DFT results

Formula & Symmetry & Theory & Remark & Configurational energy (I$\bar{4}$m2 ordering taken as zero) [meV/atom] \\
\hline
GeSc$_2$Te$_4$ & Cmme, #67 & RPBE & doubtful: it includes the strain energy of another functional's geometry & 7.399 \\